First-principles data

r2SCAN+rVV10 predicts that Cd (0001) on a Ga-terminated Ti2GaC (0001) substrate has a work of separation of 1.54 J/m^2, a work of adhesion (limited to the metal's work of cohesion) of 0.92 J/m^2, a wetting angle of 0 degrees and an interfacial spacing d of 2.44 Å.

r2SCAN+rVV10 gives tetragonal TiAl (101)/hexagonal ScAl3C3 (0001) (remark: this method failed a lab check: work of separation) a work of separation of 1.42 J/m^2.

r2SCAN+rVV10 predicts that Pnma PtSi(101) on R-3m Bi2Se3(0001) (remark: this method failed a lab check: work of separation) has a work of separation of 0.64 J/m^2.

r2SCAN+rVV10 gives Fe(110) on ScB2(10−11) (aluminium diboride structure) a work of separation of 3.93 J/m^2, a work of adhesion (limited to the metal's work of cohesion) of 3.93 J/m^2, a wetting angle of 67 degrees and an interfacial spacing d of 1.73 Å.

r2SCAN+rVV10 with HSE06 band edges gives tetragonal BaO2 (001) on orthorhombic RuP2 (101) a barrier height for holes going from the film to the substrate of -0.60 eV and a barrier height for electrons going from the substrate to the film of 2.21 eV.

r2SCAN+rVV10 with HSE06 band edges gives F-43m AlP(110) on P4mm PbTiO3(100) a barrier height for holes going from the film to the substrate of 1.25 eV and a barrier height for electrons going from the substrate to the film of 0.66 eV.

r2SCAN+rVV10 predicts that F-43m CdTe(100) on Fm-3m PbTe(100) has a work of separation of 0.56 J/m^2, a smallest cross-interface atomic separation of 3.14 Å and a potential step due to the interface dipole of 0.48 eV.

r2SCAN+rVV10 predicts that I41/amd YSi2(103) on C2/c LaNbO4(010) has a smallest cross-interface atomic separation of 1.69 Å and a potential step due to the interface dipole of 0.97 eV.

r2SCAN+rVV10 gives c-BN (110)/fcc Ni (110) (remark: this method missed its lab check) a bulk static εr of the film material along the surface normal of 6.94 and a bulk-crystal electronic permittivity of the film material in the film's out-of-plane direction of 4.47.

a dielectric-dependent hybrid with spin–orbit coupling predicts that KTa0.5Sb0.5O3/K0.5Ag0.5SbO3 on KTaO3(001) (remark: this method failed a lab check: barrier for electrons) has a barrier height for electrons going from the first layer to the second layer of -3.005 eV.

r2SCAN+rVV10 with HSE06 band edges predicts that tetragonal NbAs (101) on a cubic HfO2 (111) substrate (remark: this method failed a lab check: a barrier's change between two metals on one substrate) has a barrier height ΦBn of 1.73 eV and a barrier height ΦBp of 3.70 eV.

DFT-r2SCAN predicts that a Ga0.9Y0.1O0.91N0.39 gate dielectric on 1L-WSe2 (remark: a learned potential made the glass; this method failed its lab check) has a density of the insulating layer of 5.179 g/cm3 and an optical permittivity of the dielectric of 4.160.